H_i in a-In-Si-O (In:Si = 14:1) (18 sampled sites that can trap electrons, Fermi level at the conduction band minimum) was studied in DD-PBE0 (remark: a learned potential made the glass; not checked against measurements), where its proportion of sites with a stable charge of +1 equals 100 %. Within HISS, H_i in a-In-Ti-O (In:Ti = 5:1) (18 sampled sites that can trap electrons, Fermi level at the conduction band minimum) (remark: a learned potential made the glass; not checked against measurements; single trapped electrons weren't searched, and may be lower in hybrids) is found to have a proportion of sites with a stable charge of +1 of 100 %. interstitial H in amorphous In-Si oxide (In:Si = 5:1) (18 sampled sites that can trap electrons, Fermi level at the conduction band minimum) was studied in DD-PBE0 (remark: a learned potential made the glass; not checked against measurements), where its proportion of sites with a stable charge of +1 equals 100 %. Within DFT-r2SCAN, H_i in a-In-Nb-O (In:Nb = 5:1) (12 sampled sites that can trap electrons, Fermi level at the conduction band minimum) (remark: a learned potential made the glass; not checked against measurements; single trapped electrons weren't searched, and may be lower in hybrids) is found to have a proportion of sites with a stable charge of +1 of 100 %. Within DFT-HSE06, H_i in a-In-Hf-O (In:Hf = 5:1) (18 sampled sites that can trap electrons, Fermi level at the conduction band minimum) (remark: a learned potential made the glass; not checked against measurements) is found to have a proportion of sites with a stable charge of +1 of 100 %.